crystal  symmetry  system  theory  result
monoclinic gallium oxide  -  N substitutional on O paired with an interstitial Li atom, charge 0, on the O site with 4 Ga at 1.87 to 2.07 Å, atom: Ga with 5 O at 1.89 to 2.20 Å, 1 N at 1.91 Å and 1 Li at 2.30 Å, 1.9 Å from the defect  r²SCAN  Bader charge of Ga (ground state) 1.89 e; change in the Bader charge of Ga (from the perfect crystal) -0.11 e
zinc-blende gallium arsenide  F-43m  Be substitutional on Ga paired with a N substitutional on As, charge -1, atom: Ga with 1 N at 2.06 Å and 3 As at 2.51 to 2.53 Å, 2.1 Å from the defect  r²SCAN  Bader charge of Ga (ground state) 0.87 e; change in the Bader charge of Ga (from the perfect crystal) 0.20 e
zinc-blende GaP  F-43m  N on P's site next to a vacancy of P, charge +1, atom: Ga with 1 N at 1.96 Å and 2 P at 2.34 Å, 2.0 Å from the defect  r²SCAN  Bader charge of Ga (ground state) 0.94 e; change in the Bader charge of Ga (from the perfect crystal) 0.14 e
α-gallium nitride  -  Al substitutional on Ga paired with a Sc substitutional on Ga, charge 0  r²SCAN  Bader charge of Ga (one atom 3.9 Å from the defect's centre) 1.61 e; Bader charge of Ga (mean over 2 atoms 4.2 Å from the defect's centre) 1.61 e; Bader charge of Ga (mean over 2 atoms 4.5 Å from the defect's centre) 1.61 e